Calculated properties

formula; space group; method; remark; result
Zn3V on amorphous SiO2; -; r²SCAN; a learned potential made the glass; "effective gate work function φ_m,eff 4.03 eV; separated-electrode WF 4.32 eV; unrelaxed work of separation 0.175 J/m2"
P63/mmc Ti(10-11) on Fd-3m Ge(100); -; r2SCAN+rVV10; this method failed a lab check: work of separation; work of separation W_sep 3.18 J/m2
LaPt2(100) (Fd-3m)/CaZrO3(010) (Pnma), coincidence cell 2; -; r2SCAN+rVV10; this method failed a lab check: work of separation; work of separation W_sep 2.33 J/m2
NbB2(10-11) (P6/mmm)/PbTiO3(100) (P4mm) Schottky contact; -; r2SCAN+rVV10 with HSE06 band edges; this method failed a lab check: a barrier's change between two metals on one substrate; "barrier height Φ_Bn 0.665 eV; barrier height Φ_Bp 2.19 eV"
Ti3Se4(10-10) (P63/m)/AlGaAs2(100) (P-4m2) [zincblende (110)]; -; r2SCAN+rVV10; this method failed a lab check: work of separation; work of separation W_sep 0.999 J/m2
junction between β-Ga2O3 and β-Al0.75In0.25GaO3, coherently strained to (−201)-oriented β-Ga2O3; -; a dielectric-dependent hybrid + SOC; -; "conduction band offset E_c(second layer) − E_c(first layer) 0.544 eV; computed bandgap of the first layer 5.05 eV; computed bandgap of the second layer 5.53 eV"
TaB(111) (Cmcm)/Y2MoO6(100) (C2/c); -; r2SCAN+rVV10; -; "shortest nearest-neighbor distance across the interface 1.51 Å; dipole potential step across the interface 0.351 eV"
R-3m CdCN2(01-12) on P63/mmc MoSe2(0001); -; r2SCAN+rVV10 with HSE06 band edges; -; "valence band offset E_v(film) − E_v(substrate) -0.0298 eV; conduction band offset E_c(film) − E_c(substrate) 2.17 eV"
InP(110) (F-43m)/Ca2PI(10-14) (R-3m); -; r2SCAN+rVV10; -; "work of separation W_sep 0.830 J/m2; shortest nearest-neighbor distance across the interface 2.71 Å; dipole potential step across the interface 1.58 eV"
Pmmn Cu3Al(100) on P42/mnm TaO2(101), fit 4; -; r2SCAN+rVV10; -; "work of separation W_sep 1.78 J/m2; shortest nearest-neighbor distance across the interface 1.90 Å; work function difference (film minus the substrate) 1.58 eV"
ZnS(110) (F-43m)/LaAsTe(001) (Pnma) heterostructure, coincidence cell 2; -; r2SCAN+rVV10 with HSE06 band edges; -; "valence band offset E_v(film) − E_v(substrate) -1.89 eV; conduction band offset E_c(film) − E_c(substrate) 1.06 eV"
Mg(0001) (P63/mmc)/WB2(0001) (P63/mmc); -; r2SCAN+rVV10; -; "work of separation W_sep 2.76 J/m2; shortest nearest-neighbor distance across the interface 2.76 Å; work function difference (film minus the substrate) -1.04 eV"
interface between CuAu(101) and PbO(001); -; r2SCAN+rVV10; -; metal–substrate distance 2.71 Å
Na(110) (Im-3m)/ScB2(10-11) (P6/mmm); -; r2SCAN+rVV10; -; "work of separation W_sep 1.15 J/m2; shortest nearest-neighbor distance across the interface 2.74 Å; work function difference (film minus the substrate) -0.924 eV"
CoSc on amorphous HfO2; -; r2SCAN with HSE06 band edges; "a learned potential made the glass; doubtful"; barrier height Φ_Bp 4.50 eV
Cu2HgSiTe4(001) (I-42m)/NiO(100) (Fm-3m); -; r2SCAN+rVV10; -; "work of separation W_sep 0.794 J/m2; shortest nearest-neighbor distance across the interface 2.02 Å; dipole potential step across the interface 0.385 eV"
YSi2(11-20) (P6/mmm)/Ag3PS4(100) (Pmn21); -; r2SCAN+rVV10; -; "shortest nearest-neighbor distance across the interface 2.50 Å; dipole potential step across the interface -0.380 eV"
a-HfO2 covered by V3Hf; -; r²SCAN; "a learned potential made the glass; this method failed a lab check: effective work function on HfO₂"; effective gate work function φ_m,eff 3.52 eV
a-Zr0.8La0.2O1.9 on top of 4H-SiC; -; r2SCAN with hybrid band edges; "a learned potential made the glass; this method failed a lab check: barrier for electrons"; conduction band offset (CBO, the insulator relative to the semiconductor) 0.400 eV
Pm-3m LaPd3(110) on Immm Nb3B4(001); -; r2SCAN+rVV10; -; "work of separation W_sep 3.82 J/m2; shortest nearest-neighbor distance across the interface 2.34 Å; work function difference (film minus the substrate) 0.176 eV"
ZnSe(110) (F-43m)/CuGaS2(101) (I-42d) heterostructure; -; r2SCAN+rVV10 with HSE06 band edges; -; "valence band offset E_v(film) − E_v(substrate) -0.302 eV; conduction band offset E_c(film) − E_c(substrate) -0.144 eV"
BiMgNi2O6; R3; r2SCAN+rVV10; the magnetic order is undecided; net magnetization 0.30 μ_B/atom
a-HfO2 covered by TcSi3; -; r2SCAN with HSE06 band edges; "a learned potential made the glass; doubtful"; barrier height Φ_Bp 4.00 eV
NbIr3(110) (Pm-3m)/LaScO3(100) (Pnma); -; r2SCAN+rVV10; -; "shortest nearest-neighbor distance across the interface 1.94 Å; dipole potential step across the interface 0.663 eV"
W(110) (Im-3m)/Zr(0001) (P63/mmc); -; r2SCAN+rVV10; -; "work of separation W_sep 4.77 J/m2; shortest nearest-neighbor distance across the interface 2.64 Å; work function difference (film minus the substrate) 0.401 eV"
BaTiO3(100) (Amm2)/MoSe2(0001) (P63/mmc), coincidence cell 2; -; r2SCAN+rVV10; -; "work of separation W_sep 0.506 J/m2; shortest nearest-neighbor distance across the interface 2.93 Å; dipole potential step across the interface 0.370 eV"
P63mc ZnO(10-10) on Pn-3m Ag2O(100); -; r2SCAN+rVV10; -; "shortest nearest-neighbor distance across the interface 1.95 Å; dipole potential step across the interface 0.759 eV"
alpha-Cr2O3; -; r2SCAN+rVV10; -; "interfacial adhesion work with MgO(001) computed using r2SCAN+rVV10 1.43 J/m2; interface energy γ_int on MgO(001) from r²SCAN+rVV10 2.24 J/m2; wetting ratio with the (001) surface of MgO calculated using r2SCAN with rVV10 nonlocal correlation 0.30"
LaGa2(10-11) (P6/mmm)/CuAlTe2(110) (I-42d); -; r2SCAN+rVV10; -; "shortest nearest-neighbor distance across the interface 2.41 Å; dipole potential step across the interface -1.09 eV"
CaGeN2(100) (I-42d)/TiS3(101) (P21/m); -; r2SCAN+rVV10; -; "work of separation W_sep 1.29 J/m2; shortest nearest-neighbor distance across the interface 1.69 Å; dipole potential step across the interface -0.172 eV"
Nb2AlC(0001) (P63/mmc)/CaSc2O4(100) (Pnma); -; r2SCAN+rVV10; -; "shortest nearest-neighbor distance across the interface 2.08 Å; dipole potential step across the interface 2.40 eV"
ZnF2(100) (P42/mnm)/CaSnO3(100) (Pnma) heterostructure, coincidence cell 2; -; r2SCAN+rVV10 with HSE06 band edges; -; "valence band offset E_v(film) − E_v(substrate) -1.75 eV; conduction band offset E_c(film) − E_c(substrate) 0.197 eV"